{"compound": "gaseous W(CO)4(N2)", "system": "name: tetracarbonyl(dinitrogen)tungsten", "method": "ωB97X-D3(BJ)", "∠(C–W–N)_max [°]": 176}
{"compound": "gaseous W(CO)4(NH3)", "system": "name: amminetetracarbonyltungsten", "method": "ωB97X-D3(BJ)", "∠(C–W–N)_max [°]": 158}